{"formula": "a free-standing (110) film of 6 cation layers cut from tetragonal (P42/nmc) HfO2", "case": "indexed on a 3.6 × 3.6 × 5.2 Å cell, in-plane lattice relaxed, with areas as cut, bare, held to its symmetry", "xc": "one-shot HSE06 on r2SCAN+rVV10 orbitals and geometries", "remark": "not checked against measurements", "polymorph energy of the bulk from which the slab was cut, measured from the monoclinic (P21/c) bulk [meV per cation]": 155.5}
{"formula": "free-standing (110) slab of cubic (Fm-3m) ZrO2 with 7 cation layers", "case": "bare, held to its symmetry", "xc": "HSE06 on r2SCAN+rVV10 geometries", "remark": "not checked against measurements", "polymorph energy of the bulk from which the slab was cut, measured from the monoclinic (P21/c) bulk [meV per cation]": 169.9}
{"formula": "a free-standing (111) film of 4 cation layers cut from non-polar orthorhombic (Pbcn) Hf0.5Zr0.5O2", "case": "indexed on a 4.9 × 5.7 × 5.2 Å cell, Hf and Zr in alternate planes, bare", "xc": "r2SCAN+rVV10", "remark": "not checked against measurements", "polymorph energy of the bulk from which the slab was cut, measured from the monoclinic (P21/c) bulk [meV per cation]": 131.9}